In experiments on Na3ScF6 (P21/c), the density is 2.87 g/cm³ (β, X-ray density, X-ray diffraction). Calculations on cryolite-type sodium hexafluoroscandate with DFT-HSE06 yield a calculated minimum direct band gap of 9.18 eV, a crystal density of 2.85 g/cm3 and a decomposition energy (negative if stable) of -19 meV atom⁻¹.

Experimentally, UO2 (Fm-3m) has a density of 10.97 g/cm³ (ceramic, sintered). Experimentally, UO2 (fluorite, Fm-3m) has a band gap of 2.0 eV. Calculations on orthorhombic urania (#64) with DFT-HSE06 yield a calculated minimum direct band gap of 2.79 eV and a crystal density of 11.04 g/cm3.

Calculations on monoclinic Lu2BaF8 (#12) with DFT-HSE06 yield a calculated minimum direct band gap of 9.53 eV, a crystal density of 7.03 g/cm3 and a decomposition energy (negative if stable) of -14 meV atom⁻¹.

Calculations on orthorhombic BaRbBr3 (#62) with r2SCAN+rVV10 yield a calculated minimum direct band gap of 5.09 eV.

With DFT-HSE06, we obtain for cubic InScCs2F6 (#225) a calculated minimum direct band gap of 5.30 eV.

With r2SCAN+U, we obtain for BaLu2NiO5 (Immm) a calculated minimum direct band gap of 3.01 eV.

Calculations on monoclinic NiCuNaF6 (#4) with r2SCAN+U yield a calculated minimum direct band gap of 1.51 eV.

With DFT-HSE06, we obtain for (NS2)(AsF6) (C2/m) a calculated minimum direct band gap of 3.37 eV.